Simulation summary

Within r2SCAN+rVV10, a film of cubic SrMg(110) on TaN(10-10) (P-62m), fit 4 is found to have a work of separation of 2.54 J/m², a shortest distance across of 2.12 Å and a contact potential of -0.844 eV. Within r2SCAN+rVV10, a film of fcc Ag(111) on rhombohedral MgTiO3(0001) is found to have a shortest distance across of 2.75 Å and an interface dipole of 1.08 eV. I4/mcm Fe2B(101) on Fm-3m ZrC(100) was studied in r2SCAN+rVV10, where its work of separation equals 3.38 J/m², its shortest distance across equals 1.68 Å and its contact potential equals 0.105 eV. the orthorhombic Te2SO7(010)/hexagonal BaAgP(10-10) interface was studied in r2SCAN+rVV10 with HSE06 band edges, where its valence offset (film less substrate) equals -4.56 eV and its conduction offset (film less substrate) equals -0.474 eV. Within r2SCAN+rVV10, a film of tetragonal Bi2O2Te(103) on half-Heusler VFeSb(110) is found to have a work of separation of 1.87 J/m², a shortest distance across of 1.78 Å and an interface dipole of 0.323 eV. the cubic SnTe(110)/orthorhombic KAs(001) interface, fit 2 was studied in r2SCAN+rVV10 with HSE06 band edges, where its valence offset (film less substrate) equals 0.111 eV and its conduction offset (film less substrate) equals -0.980 eV. Within r2SCAN+rVV10 with HSE06 band edges, the tetragonal NiSi3P4(100)/kesterite Cu2ZnSnS4(100) interface is found to have a valence offset (film less substrate) of 0.590 eV and a conduction offset (film less substrate) of 0.174 eV. intermetallic LaGa2Al2 [I4/mmm, no. 139] was studied in r2SCAN, where its net moment equals 0.00 μB/atom. Within r2SCAN+rVV10, Fm-3m Ag(111) on R-3m RbNdSe2(0001) is found to have a shortest distance across of 3.49 Å and an interface dipole of 2.33 eV. an orthorhombic PtSi(100)/tetragonal Zr3GeO8(101) stack was studied in r2SCAN+rVV10 with HSE06 band edges (remark: this method failed a lab check: a barrier's change between two metals on one substrate), where its electron barrier equals 1.96 eV and its hole barrier equals 3.75 eV. Within r2SCAN+rVV10, a film of body-centered tetragonal In(101) on hexagonal Si3N4(10-10) is found to have a shortest distance across of 2.32 Å and an interface dipole of -1.36 eV. ZrNCl monolayer in contact with Bi(0001) was studied in r2SCAN+rVV10, where its unrelaxed work of separation equals 0.218 J/m², its spacing equals 3.43 Å, its work function of the contact equals 4.15 eV and its change of vacuum level on adding the sheet equals 0.597 eV. a film of monoclinic As2Te3(100) on rhombohedral ZrCl2(0001) was studied in r2SCAN+rVV10, where its work of separation equals 0.159 J/m², its shortest distance across equals 3.49 Å and its interface dipole equals 0.0760 eV. Within r2SCAN+rVV10, Sr3Si2As4 [C2/c, no. 15] is found to have a calculated least direct gap of 1.17 eV. Within r2SCAN+rVV10, P-3m1 Ag2F(01-11) on P21/m HfSe3(001) (remark: this method failed a lab check: work of separation) is found to have a work of separation of 0.787 J/m². monolayer GaS on PdTe2 was studied in r2SCAN+rVV10 with HSE06 band edges (remark: this method failed a lab check: a barrier's change between two contacts, against spectra), where its electron barrier equals 1.11 eV and its hole barrier equals 2.16 eV.